With GGA-PBEsol, we obtain for A15 AuZr3 an average DOS within approximately ±0.2 eV of the Fermi level of 1.073 states/eV per atom, a Hill shear modulus of 59.74 GPa, a VRH Young's modulus of 155.4 GPa, an elastic modulus C11 of 241.9 GPa, an elastic modulus C12 of 73.49 GPa and an elastic modulus C44 of 47.35 GPa.
With r2SCAN+rVV10, we obtain for S4WZr [P-6m2] an average DOS within approximately ±0.2 eV of the Fermi level of 0.311 states/eV per atom.
With BEEF-vdW, we obtain for AlAu2Pd2 [I4/mmm] an average DOS within approximately ±0.2 eV of the Fermi level of 0.305 states/eV per atom.
With HSE, we obtain for In2BNAs2 [Cm] an average DOS within approximately ±0.2 eV of the Fermi level of 0.021 states/eV per atom.
With r²SCAN, we obtain for WNi2Au [P4/mmm] an average DOS within approximately ±0.2 eV of the Fermi level of 0.577 states/eV per atom, an average v_F of 4.483 10⁵ m/s, a Drude plasma energy ħω_p averaged over directions of 5.902 eV, a bare in-plane plasma frequency ω_p,ab of 6.152 eV, an unscreened plasma frequency along c of 5.367 eV and an orientation-averaged ρλ product of 8.605 10⁻¹⁶ Ω m².
Calculations on Nb3Pd [Cmmm] with r²SCAN (remark: doubtful) yield an average DOS within approximately ±0.2 eV of the Fermi level of 0.826 states/eV per atom.
With r²SCAN, we obtain for Co3Ga2Al [P4/mmm] an average DOS within approximately ±0.2 eV of the Fermi level of 0.539 states/eV per atom, a Hill shear modulus of 106.6 GPa, a VRH Young's modulus of 271.8 GPa, an elastic modulus C11 of 296.4 GPa, an elastic modulus C12 of 155.3 GPa and an elastic modulus C13 of 152.8 GPa.
Calculations on Ge4PbSi3 [R3m] (-0.75% biaxial strain in the (0001) plane) with GGA-PBEsol yield an average DOS within approximately ±0.2 eV of the Fermi level of 0.167 states/eV per atom, an energy difference ΔE with respect to the unstrained lattice of 1.250 meV per atom and an average in-plane stress (tensile positive) of -1.090 GPa.
With vdW-DF3-opt2, we obtain for CSi3 [P-4m2] an average DOS within approximately ±0.2 eV of the Fermi level of 0.121 states/eV per atom.
With DFT-LDA, we obtain for As2CrCu3 [P-4m2] an average DOS within approximately ±0.2 eV of the Fermi level of 0.615 states/eV per atom, a spin polarization P close to the Fermi level of 6.20 % and a maximum local spin moment of 0.610 Bohr magnetons.
Calculations on iron monosilicide (FeSi) [Pm-3m] (at 9 GPa) with TM yield an average DOS within approximately ±0.2 eV of the Fermi level of 0.316 states/eV per atom and an average v_F of 1.782 10⁵ m/s.
With DFT-LDA, we obtain for C2NbV [P-6m2] an average DOS within approximately ±0.2 eV of the Fermi level of 0.575 states/eV per atom and an average v_F of 4.485 10⁵ m/s.
With HISS+SOC, we obtain for BaCaZn [I4mm] an average DOS within approximately ±0.2 eV of the Fermi level of 0.826 states/eV per atom and an average v_F of 3.590 10⁵ m/s.
Calculations on CMoNTi [I-4m2] with BLYP yield an average DOS within approximately ±0.2 eV of the Fermi level of 0.596 states/eV per atom.
Calculations on W2IrNi [P4/mmm] with GGA-PBEsol yield an average DOS within approximately ±0.2 eV of the Fermi level of 0.843 states/eV per atom, an average v_F of 4.048 10⁵ m/s, a Hill shear modulus of 150.4 GPa, a VRH Young's modulus of 390.0 GPa, an elastic modulus C11 of 616.3 GPa and an elastic modulus C12 of 115.6 GPa.
Calculations on IrNiPt2Ta2Zn2 [C222] with rev-vdW-DF2 yield an average DOS within approximately ±0.2 eV of the Fermi level of 0.626 states/eV per atom.
Calculations on HfZrS3Te [P3m1] (-0.75% biaxial strain in the (0001) plane) with OFR2 yield an average DOS within approximately ±0.2 eV of the Fermi level of 0.219 states/eV per atom.
Calculations on ordered Zr0.5Hf0.5N [Pmmn] (on the lattice of ZrTiN2) with r²SCAN yield an average DOS within approximately ±0.2 eV of the Fermi level of 0.275 states/eV per atom.
Calculations on GaIrNSr2 [P4/mmm] with GGA-PBEsol yield an average DOS within approximately ±0.2 eV of the Fermi level of 0.556 states/eV per atom, a Hill shear modulus of 33.24 GPa, a VRH Young's modulus of 86.86 GPa, an elastic modulus C11 of 114.7 GPa, an elastic modulus C12 of 13.44 GPa and an elastic modulus C13 of 43.18 GPa.
Calculations on Au2CuSbSe4 [I-42m] (at 1.5 GPa) with TM yield an average DOS within approximately ±0.2 eV of the Fermi level of 0.438 states/eV per atom.
Calculations on MoN4Nb2Ti [Pmm2] with rev-vdW-DF2 yield an average DOS within approximately ±0.2 eV of the Fermi level of 0.219 states/eV per atom.
With mBEEF, we obtain for CuMgRhZn [Pmmm] an average DOS within approximately ±0.2 eV of the Fermi level of 0.262 states/eV per atom and an average v_F of 7.057 10⁵ m/s.
With SCAN, we obtain for CuSnTa [P6_3/mmc] an average DOS within approximately ±0.2 eV of the Fermi level of 0.778 states/eV per atom.
Calculations on PtNi3Ge2Si2 [Amm2] with GGA-PBEsol yield an average DOS within approximately ±0.2 eV of the Fermi level of 0.295 states/eV per atom, a Hill shear modulus of 59.18 GPa, a VRH Young's modulus of 159.4 GPa, a Poisson's ratio ν_H in the Hill approximation of 0.346, an isotropic aggregate V_P of 5.215 km s⁻¹ and a transverse acoustic velocity v_T in polycrystalline form of 2.528 km s⁻¹.
With revTPSS, we obtain for TiVCr4 [F-43m] (on the lattice of TiTaCr4) an average DOS within approximately ±0.2 eV of the Fermi level of 0.724 states/eV per atom.
Calculations on Hf2Nb2C3N [Pmmm] with LDA (VWN) yield an average DOS within approximately ±0.2 eV of the Fermi level of 0.245 states/eV per atom.
With HSE, we obtain for Al2PtRh [Fm-3m] an average DOS within approximately ±0.2 eV of the Fermi level of 0.496 states/eV per atom and an average v_F of 6.630 10⁵ m/s.
Calculations on Ir2MnAl [P4/mmm] with GGA-PBEsol yield an average DOS within approximately ±0.2 eV of the Fermi level of 0.643 states/eV per atom, an average v_F of 2.636 10⁵ m/s, a spin polarization P close to the Fermi level of 89.17 % and a maximum local spin moment of 3.501 Bohr magnetons.
With vdW-DF2, we obtain for Cu2RuSc3 [P4/mmm] an average DOS within approximately ±0.2 eV of the Fermi level of 0.722 states/eV per atom.
Calculations on Al3InN3P [Amm2] with r²SCAN yield an average DOS within approximately ±0.2 eV of the Fermi level of 0.082 states/eV per atom.
Calculations on Al3NiRu2 [P-3m1] with GGA-PBEsol yield an average DOS within approximately ±0.2 eV of the Fermi level of 0.234 states/eV per atom.
Calculations on AgCu3Pd2 [P4/mmm] with r2SCAN+SOC yield an average DOS within approximately ±0.2 eV of the Fermi level of 0.233 states/eV per atom.